DFT results

Cl at the Σ5 (310)[001] symmetric tilt grain boundary in fcc Ir, substituting for Ir, 4.28 solute atoms per nm²
functional: PBEsol + Landauer transport
remark: the same calculation in r2SCAN missed its lab check on pure metals' clean boundaries; the solute changed the boundary's structure; the functionals differ widely on the added resistance; may not be converged
specific resistance added to the clean boundary's: 0.127 fΩ m²
specific resistance: 0.911 fΩ m²
mean electron reflection probability: 65.2 %
Landauer conductance per area: 0.7156 ×10¹⁵ S/m²

Ru-containing Σ = 17 (530)[001] symmetrical tilt boundary in BCC Mo, substituting for Mo, 3.46 solute atoms per nm²
functional: LAK + Landauer transport
remark: the same calculation in r2SCAN missed its lab check on pure metals' clean boundaries; the solute changed the boundary's structure; may not be converged
specific resistance added to the clean boundary's: -0.086 fΩ m²
specific resistance: 0.850 fΩ m²
mean electron reflection probability: 49.6 %
Landauer conductance per area: 0.5830 ×10¹⁵ S/m²

O solute at the Σ7(0001) twist GB in hcp Ru, interstitial, 0.75 solute atoms per nm²
functional: r2SCAN + Landauer transport
remark: this method missed its lab check on pure metals' clean boundaries; the solute changed the boundary's structure; may not be converged
specific resistance added to the clean boundary's: -0.024 fΩ m²
specific resistance: 0.603 fΩ m²
mean electron reflection probability: 50.4 %
Landauer conductance per area: 0.8359 ×10¹⁵ S/m²

interstitial N at the Σ5 (310)[001] symmetric tilt grain boundary in CsCl-type RuAl, 3.55 solute atoms per nm²
functional: LAK + Landauer transport
remark: the same calculation in r2SCAN missed its lab check on pure metals' clean boundaries
specific resistance added to the clean boundary's: 0.95 fΩ m²
specific resistance: 3.51 fΩ m²
mean electron reflection probability: 82.0 %
Landauer conductance per area: 0.2339 ×10¹⁵ S/m²

N at the Σ5 (210)[001] symmetric tilt grain boundary in fcc Cu, interstitial, 3.5 solute atoms per nm²
functional: PBEsol + Landauer transport
remark: the same calculation in r2SCAN missed its lab check on pure metals' clean boundaries; the solute changed the boundary's structure
specific resistance added to the clean boundary's: 0.529 fΩ m²
specific resistance: 0.669 fΩ m²
mean electron reflection probability: 43.7 %
Landauer conductance per area: 0.6531 ×10¹⁵ S/m²

interstitial carbon in the asymmetric Σ75 52.2° grain boundary (3 -4 0)/(2 -11 10) of body-centred cubic tungsten, site ranked 43 of 135 from the most stable by a learned potential, 0.66 solute atoms per nm²
functional: PBEsol + Landauer transport
remark: the same calculation in r2SCAN missed its lab check on pure metals' clean boundaries
specific resistance added to the clean boundary's: 0.040 fΩ m²
specific resistance: 1.52 fΩ m²
mean electron reflection probability (incident from the (3 -4 0) grain): 57.2 %
mean electron reflection probability (incident from the (2 -11 10) grain): 57.8 %
Landauer conductance per area: 0.3792 ×10¹⁵ S/m²

Al substituting for Ni at the Σ3 (111)[1-10] symmetric tilt grain boundary in CsCl-type NiAl, 7.04 solute atoms per nm²
functional: r2SCAN + Landauer transport
remark: this method missed its lab check on pure metals' clean boundaries; may not be converged
specific resistance added to the clean boundary's: 0.744 fΩ m²
specific resistance: 1.44 fΩ m²
mean electron reflection probability: 60.9 %
Landauer conductance per area: 0.4219 ×10¹⁵ S/m²

S substituting for Al at the Σ11 (113)[1-10] symmetric tilt grain boundary in L12 Al3Sc, 1.81 solute atoms per nm²
functional: r2SCAN + Landauer transport
remark: this method missed its lab check on pure metals' clean boundaries; may not be converged
specific resistance added to the clean boundary's: 0.050 fΩ m²
specific resistance: 1.79 fΩ m²
mean electron reflection probability: 50.6 %
Landauer conductance per area: 0.2826 ×10¹⁵ S/m²

chlorine replacing silicon at a (112)[1-10] symmetrical tilt boundary in C11b MoSi2, 4.89 solute atoms per nm²
functional: LAK + Landauer transport
remark: the same calculation in r2SCAN missed its lab check on pure metals' clean boundaries; may not be converged; sensitive to the cell, as the crystal has few channels
specific resistance added to the clean boundary's: 6.2 fΩ m²
specific resistance: 22.6 fΩ m²
mean electron reflection probability: 72.4 %
Landauer conductance per area: 0.03211 ×10¹⁵ S/m²

θ-CuAl2 symmetric tilt grain boundary (101)[010] with substitutional Zn on Cu sites, 1.08 solute atoms per nm²
functional: LAK + Landauer transport
remark: the same calculation in r2SCAN missed its lab check on pure metals' clean boundaries; a lower structure of the clean boundary exists; the solute hardly binds there; the solute's site lies off the boundary plane; may not be converged
specific resistance added to the clean boundary's: 0.020 fΩ m²
specific resistance: 0.697 fΩ m²
mean electron reflection probability: 40.0 %
Landauer conductance per area: 0.5739 ×10¹⁵ S/m²

Co substituting for Si at the Σ3 (112)[1-10] symmetric tilt grain boundary in fluorite CoSi2, 2.89 solute atoms per nm²
functional: r2SCAN + Landauer transport
remark: this method missed its lab check on pure metals' clean boundaries; what a magnetic solute adds depends strongly on the functional; the functionals differ on the solute's moment; may not be converged
specific resistance added to the clean boundary's: 0.29 fΩ m²
specific resistance: 2.00 fΩ m²
mean electron reflection probability: 61.9 %
Landauer conductance per area: 0.3092 ×10¹⁵ S/m²

P-for-Si substitution at the (113) twin boundary of C54-TiSi2, 1.4 solute atoms per nm², with a the shortest axis and c the longest
functional: PBEsol + Landauer transport
remark: the same calculation in r2SCAN missed its lab check on pure metals' clean boundaries; may not be converged
specific resistance added to the clean boundary's: 0.13 fΩ m²
specific resistance: 1.79 fΩ m²
mean electron reflection probability: 51.8 %
Landauer conductance per area: 0.2897 ×10¹⁵ S/m²

interstitial O at the (111) twin boundary in MnP-type NiSi, 2.63 solute atoms per nm²
functional: LAK + Landauer transport
remark: the same calculation in r2SCAN missed its lab check on pure metals' clean boundaries; may not be converged
specific resistance added to the clean boundary's: 0.36 fΩ m²
specific resistance: 1.99 fΩ m²
mean electron reflection probability: 54.7 %
Landauer conductance per area: 0.2750 ×10¹⁵ S/m²

H at the Σ5 (001) twist grain boundary in fcc Rh, interstitial, 1.38 solute atoms per nm²
functional: r2SCAN + Landauer transport
remark: this method missed its lab check on pure metals' clean boundaries; may not be converged
specific resistance added to the clean boundary's: 0.010 fΩ m²
specific resistance: 0.408 fΩ m²
mean electron reflection probability: 49.3 %
Landauer conductance per area: 1.207 ×10¹⁵ S/m²